BP (F-43m) with C on 6.25% of the B sites (2.7×10²¹ cm⁻³), periodic array of neutral dopants, at the undoped r2SCAN lattice, no spin-orbit coupling
functional: r²SCAN
remark: not checked against measurements
band velocity relative to the undoped band's (corrected for the array's band folding, at the Fermi surface): 0.97
spectral weight kept by the unfolded band (at the Fermi surface): 81 %
share of the band on C (at the Fermi surface): 7.3 %
share of the band on the replaced atom before doping (at the Fermi surface): 2.3 %

elementary step SiI$_2$OCH(CH$_2$N(CH$_3$)$_2$)(CH$_3$)* → SiI$_2$* + dmap* on Ni/Si-terminated NiSi(010), axis setting b < a < c, dmap: 1-dimethylamino-2-propoxide
functional: harmonic transition-state theory on RPBE//rev-vdW-DF2
remark: the surface itself rearranges; may include a sideways shift of the top layer, which this method favours
log10 of the forward rate constant in s⁻¹ (200 °C): 8.3
log10 of the forward rate constant in s⁻¹ (300 °C): 9.1
log10 of the forward rate constant in s⁻¹ (400 °C): 9.6

AlF-covered Rh(100), simulation cell of 1.16 nm² in the surface plane
functional: rev-vdW-DF2
work function (0.9 per nm²): 5.87 eV
mean Bader charge per adsorbate (0.9 per nm²): 1.12 e
work function (3.4 per nm²): 5.22 eV
mean Bader charge per adsorbate (3.4 per nm²): 1.18 e
work function (6.9 per nm²): 5.21 eV
mean Bader charge per adsorbate (6.9 per nm²): 1.21 e

diamond-cubic germanium (Fd$\bar{3}$m), substitutional manganese, at the measured lattice, charge -1, spin 2, about Cs symmetry, nucleus: Mn with 4 Ge at 2.46 to 2.50 Å, part of the defect and with the most spin
functional: HSE06
remark: transition-metal guests' couplings missed their lab check; the orbital term is left out, and may be large
isotropic ⁵⁵Mn hyperfine coupling a: -51.1 MHz
axial ⁵⁵Mn hyperfine coupling b (A∥ = a + 2b): -8.68 MHz

GeSe$_2$ in non-crystalline form, reaction Ge-Se + HF → Ge-F + H-Se of one molecule with one Ge-Se bond, a single 2.4 Å bond, picked for its low product energy, between the attacked Ge (bound to 4 Se) and the leaving Se (bound to 2 Ge, bond angle 79°)
functional: PBE0-D3(BJ) on r2SCAN+rVV10 geometries
remark: a learned potential made the glass; the highest of 2 saddles
calculated gap of the cell at Γ (at the transition state): 2.25 eV

C on O's site with added H near the interface of amorphous Al2O3 on amorphous InGaZnO4, 3.5 Å into the amorphous InGaZnO4 from interface 2
functional: HSE06
remark: one site in one model; one charge is only metastable; the glass itself may hold the carrier; the passivant doesn't stay bonded at the defect; includes a wider rearrangement of the stack; an unsure charge correction; this method missed its lab check
transition level above valence band of amorphous InGaZnO4 (+5/+1): 2.70 eV

gaseous WO(NMe2), name: (dimethylamido)oxotungsten
functional: binary-encounter-Bethe (BEB) theory on Hartree-Fock orbitals with an ωB97M-V threshold
remark: not checked against measurements
total electron-impact ionization cross section at 8 eV: 0.0209 Å²
total electron-impact ionization cross section at 10 eV: 0.327 Å²
total electron-impact ionization cross section at 12 eV: 0.895 Å²
total electron-impact ionization cross section at 15 eV: 2.11 Å²

reaction Ni(dmap)* → Ni* + dmap* on Al/Ni-terminated NiAl(110) precovered with 5.3 Al(CH3) per nm², 0.94 nm² cell, dmap: 1-dimethylamino-2-propoxide
functional: rev-vdW-DF2
remark: the saddle has no imaginary mode on a rigid slab; a lower path may have been missed; DFT didn't follow the whole path
Ni-N distance in the transition state (breaking bond): 2.06 Å
net Bader charge on the adsorbate in the transition state: -1.56 e
zero-point correction to the forward barrier: -0.02 eV